PBEsol predicts that MnFePdNi9 (P4mm) has a density of 9.388 g/cm³, a mean distance to the nearest neighbour of 2.463 Å, a lattice constant a of 3.531 Å, a lattice constant c of 10.57 Å and a mean distance from the Pd site to its 12 nearest neighbours of 2.533 Å.

optPBE-vdW gives As1 Y5 (R-3m, rhombohedral) a formation energy of -0.4 eV per atom.

LDA gives C<sub>11</sub>H<sub>24</sub>Cl<sub>6</sub>Al<sub>2</sub>Te<sub>2</sub> (P-1, triclinic) a hole mass (harmonic mean over directions) of 8.867 m_e.

LDA predicts that Fe1 In3 Ir4 (P4/mmm, tetragonal) (+1.2% biaxial strain in the (001) plane) has a magnetic moment of 0.5 μB per atom.